Simulation summary

Ba3MnO5 (No. 140) by r2SCAN+U → splitting between the top valence band and the next same-spin band 0.15 eV
CuFe2Cl6 (No. 9) by r2SCAN+U+rVV10 → splitting between the top valence band and the next same-spin band 0.03 eV